Compound  Space group  Method  Calculated band gap [eV]
BiPTa2O4S4  #8  GGA-PBE  2.35